We ran DFT-HSE06 on the (11-20) surface of InGa2SbAs2 in P3m1 (4.3 Å film) and found that its CBM depth below vacuum is 3.52 eV.
When the (100) surface of Ga2AlAsSb2 in Imm2 (8.6 Å film) is calculated with HSE06@PBE, the CBM depth below vacuum is 3.95 eV.
When a (112̄0)-oriented wurtzite InP surface in P6₃mc (8.4 Å thick film) is calculated with PBEsol+D3(BJ), the CBM depth below vacuum is 3.95 eV. Experiment gives InP (F-43m) an electron affinity of 4.35 eV.
We ran DFT-PBE on a neutral Se-on-Te antisite defect (SeTe) (3-fold site) in a sheet of Sc₄Se₃Te₃ (20-site supercell) and found that its CBM depth below vacuum is 4.79 eV.
When a 2D slab of MoSSe in P3̄m1 (4L) is calculated with PBE+D3(BJ), the CBM depth below vacuum is 4.63 eV.
We ran BLYP on a (111)-oriented cuprite-type Ag₂O surface (10.9 Å thick film) and found that its CBM depth below vacuum is 4.31 eV.
We ran DFT (LDA) on a 2D slab of alpha-OSn in P4/nmm (3L) and found that its CBM depth below vacuum is 4.09 eV. Experimentally, OSn (P4/nmm) has an electron affinity of 3.8 eV (printed film about 4 nm thick, UPS).
When a 2D slab of S₁₀Sn₄Ti in C2/m (2L) is calculated with LAK, the CBM depth below vacuum is 5.75 eV.